When LaAu2Ga2 (I4/mmm) is calculated with PET-OMat-S (machine-learned potential), the V/N is 21 Å³ per atom.

We ran PET-OMat-S (machine-learned potential) on CeIr (P63/mmc) and found that its V/N is 23 Å³ per atom.

When Rb2Na2TiSe4 (C222) is calculated with DFT-r2SCAN, the V/N is 35 Å³ per atom.

We ran BEEF-vdW on CaLaPd (Cmcm) and found that its V/N is 32 Å³ per atom.